* wurtzite GaN (P63mc), Ca on Ga's site next to Cd on Ga's site, charge -1, spin 1/2, about Cs symmetry, nucleus: Ga with 4 N at 1.90 to 1.94 Å, 1.9 Å from the atom with the most spin, mean of 2 alike: PBEsol on HSE06 geometries (remark: the isotropic part lacks core polarization) ⁶⁹Ga isotropic hyperfine coupling -62.6 MHz, Ga-69 dipolar hyperfine constant A_dip (A∥ = A_iso + 2A_dip) -1.52 MHz
* β-Ga2O3 (C2/m), Hf on Ga's site next to Zn on Ga's site, charge +1, spin 1/2, on the Ga site with 4 O at a mean 1.84 Å and the Ga site with 6 O at a mean 2.00 Å, about C1 symmetry, nucleus: Ga with 4 O at 1.81 to 1.90 Å, 1.9 Å from the atom with the most spin: DD-PBE0 on HSE06 geometries (remark: the isotropic part lacks core polarization) ⁶⁹Ga isotropic hyperfine coupling -63.4 MHz, Ga-69 dipolar hyperfine constant A_dip (A∥ = A_iso + 2A_dip) -0.92 MHz